Computed values

compound  space group  system  method  remark  result
zinc blende Al0.75Sc0.25N with As on 4.17% of the anion sites  -  stress-free, one quasi-random Al36Sc12N46As2 cell  r²SCAN+rVV10  not checked against measurements  a-axis lattice constant 4.539 Å
InP  P63mc, No. 186  hexagonal wurtzite  RPBE  -  cell parameter a 4.248 Å; unit cell dimension c 6.967 Å